Computed values

## clean Cu(111), C atom (bonded to 3 H and N; one of 2 alike) of intact adsorbed Me2NNH2, coverage 1.14 per nm²
PBEsol ΔSCF on r2SCAN+rVV10 geometries results
remark: not checked against measurements; the hole is probably overscreened in this small cell
core-level C 1s binding-energy shift (relative to C bonded to 3 H and N in gaseous Me2NNH2, after adding the adsorbate-free surface's work function): -0.31 eV

## gas-phase DEA reaction ZrCl2Br2 + e⁻ → ZrCl2Br⁻ + Br
B2GP-PLYP-D3(BJ)//ωB97X-D3(BJ) results
remark: not checked against measurements; a ground state's spin is unsure
thermochemical threshold at 0 K: 2.99 eV